Simulation summary

Ca3Ag2Sn2As4 [P-3m1], +0.5% biaxial strain in the (0001) plane by r2SCAN+rVV10 => lattice constant a 4.350 Å, cell length c 17.05 Å, D_calc 5.188 g/cc, ⟨d_NN⟩ 2.800 Å, shortest Ag nearest-neighbour distance 2.513 Å, longest Ag–neighbour distance in the first coordination sphere 2.513 Å
Mo-Ta-Nb compound MoTa2Nb4 [C2/m] by r²SCAN => lattice constant a 10.35 Å, b 3.271 Å, cell length c 7.391 Å, D_calc 11.15 g/cc, ⟨d_NN⟩ 2.775 Å, ∠(a, c) of the conventional cell 99.06 °
CO2 [Pbcn], at a pressure of 2 GPa by HSE06+D3 => lattice constant a 4.589 Å, b 6.061 Å, cell length c 5.633 Å, D_calc 1.866 g/cc, ⟨d_NN⟩ 1.161 Å, shortest C nearest-neighbour distance 1.161 Å; vs observed: CO2 (dry ice, Pa-3) at ambient pressure: density = 1.563 g/cm³
tantalum niobium boride (TaNbB3) [Amm2], under uniaxial strain of +1% in the [010] direction by r²SCAN => lattice constant a 3.114 Å, b 3.335 Å, cell length c 19.40 Å, D_calc 10.10 g/cc, ⟨d_NN⟩ 2.047 Å, shortest Nb nearest-neighbour distance 2.371 Å
Mg2Cd3SeSTe3 [C222_1] by r²SCAN => lattice constant a 6.324 Å, b 31.18 Å, cell length c 6.324 Å, D_calc 4.685 g/cc, ⟨d_NN⟩ 2.689 Å
In3PAs2 [P-3m1] by r²SCAN => lattice constant a 3.965 Å, cell length c 9.792 Å, D_calc 6.542 g/cc, ⟨d_NN⟩ 2.793 Å
ruthenium gallium chloride (RuGaCl6) [R-3], (0001) plane strained biaxially by +3% by HSE => lattice constant a 6.203 Å, cell length c 15.73 Å, D_calc 3.644 g/cc, ⟨d_NN⟩ 2.380 Å, shortest Ga nearest-neighbour distance 2.406 Å, longest Ga–neighbour distance in the first coordination sphere 2.406 Å
cobalt boride (Co2B3) [P6_3/mmc] by r²SCAN => lattice constant a 2.856 Å, cell length c 11.23 Å, D_calc 6.289 g/cc, ⟨d_NN⟩ 1.945 Å
Ga8P4As3Sb [P3m1], +2% uniaxial strain along [11-20] by r²SCAN => lattice constant a 3.958 Å, cell length c 26.08 Å, D_calc 4.764 g/cc, ⟨d_NN⟩ 2.403 Å, ⟨ε_⊥⟩ -0.444 %
ordered Ge0.25Si0.75 [P-4m2] by r²SCAN => lattice constant a 3.883 Å, cell length c 10.98 Å, D_calc 3.147 g/cc, ⟨d_NN⟩ 2.372 Å
GeSiO4 [P-421m], -0.8% biaxial strain in the (001) plane by r²SCAN => lattice constant a 4.261 Å, cell length c 5.586 Å, D_calc 5.394 g/cc, ⟨d_NN⟩ 1.791 Å, shortest O nearest-neighbour distance 1.775 Å, longest O–neighbour distance in the first coordination sphere 1.875 Å
MgCd2Zn2O5 [P1], -1% biaxial strain in the (001) plane by r²SCAN => lattice constant a 3.313 Å, b 4.740 Å, cell length c 9.004 Å, D_calc 5.697 g/cc, ⟨d_NN⟩ 2.008 Å, shortest Zn nearest-neighbour distance 1.951 Å